Simulation summary

We ran rigid-ion Morse (force field) on ordered Mg0.5Zn0.5O [R3m] (-2% equibiaxial strain in (10-10)) and found that its V/N is 11.7 Å³/atom.
We ran DFT-PBE on ordered Sn0.5Ge0.5O2 [F-43m] and found that its E_form is -1.35 eV atom⁻¹.
We ran DFT-PBE on Cu2TaNbO6 [R32] and found that its calculated direct band gap is 0.600 eV.
When wolframite-type ScTaO4 [P2/c] (-1.5% biaxial strain in the (001) plane) is calculated with DFT-PBEsol, the E_strain is 5.184 meV per atom and the average in-plane stress (σxx + σyy)/2 (tensile > 0) is -4.899 GPa.